NiAs-type CrSb / LDA / net spin moment 1.3 μB per atom
SrAl2HfO6 [P4/mmm] / TPSS / hole eff. mass (directional harmonic avg.) 1.770 mₑ
Sn4S2SeTe, 2D sheet / SCAN (remark: doubtful: it relaxed to a cell whose proportions differ from the given one's by over 8%) / hole eff. mass (directional harmonic avg.) 0.343 mₑ
Cd2InPO2 [I4/mmm] / PBEsol / volume 17 Å3/atom
hexagonal ordered Ta0.2Nb0.8P [P-6m2, no. 187], +2% (0001) biaxial strain, out-of-plane dimension fixed / PBE / E(ε) − E(0) 13.33 meV per atom / average of the two in-plane principal stresses (tension taken as positive) 6.726 GPa
monoclinic PdPtGeSi [Pm, no. 6] / PBE / DOS within ~0.4 eV of EF 0.262 states/eV per atom
Sb2OS2, sheet, +2.4% uniaxial strain in its plane, at right angles to a shortest lattice vector / LDA / E_vac − E_VBM 5.6 eV
hexagonal MoTaS4 [P-6m2, no. 187], (0001) biaxial strain, ε = +3% / rVV10 / DOS within ~0.2 eV of EF 0.420 states/eV per atom
monoclinic Ta2ScYO8 [P2, no. 3], (001) biaxial strain, ε = +0.5% / GLLB-SC / calculated direct gap Eg,dir 6.949 eV
monoclinic Sc5InYN7 [Cm, no. 8] / PBEsol / unit-cell parameter a 10.67 Å / b 3.224 Å / lattice parameter c 9.661 Å / ρ 5.292 g cm⁻³ / mean nearest-neighbour distance 2.225 Å / angle between the a and c axes of the conventional cell 96.00 deg
15R-SiC [R3m, no. 160], -0.5% uniaxial deformation along [0001] / GFN1-xTB (tight binding) / average electron effective mass 0.55 mₑ; vs experimental value: unstrained SiC (15R, R3m): electron mass = 1 m_e
tetragonal GaNO4 [I-4, no. 82] / PBEsol / average electron effective mass 0.56 mₑ
Mn2CoNi [Pmmm], +1.5% biaxial strain in the (100) plane / PBE (remark: doubtful) / net spin moment 0.3 μB per atom
LiSbSe2, sheet, -1% biaxial strain in its plane / MACE-MPA-0+D3(BJ) (machine-learned potential) (remark: without LO-TO splitting) / highest Γ-point phonon frequency 257 cm-1
monoclinic Hg2Mg2Se3Te [Cm, no. 8] / PBE / average electron effective mass 0.07 mₑ
V2AlC MAX phase [P63/mmc], +2% uniaxial strain along [0001] / PBE / calculated Eg 0.0 eV; vs experimental value: unstrained V2AlC (MAX phase, P63/mmc): band gap = 0 eV (a metal, no gap)